Calculated properties

BaSrZrTiO6 [F-43m]; r2SCAN; compression modulus: 175 GPa
magnesium telluride (MgTe), film with its surfaces parallel to the (001) planes, roughly 12 Å in thickness, outermost Te sites occupied by Se; LDA; calculated energy gap: 0.97 eV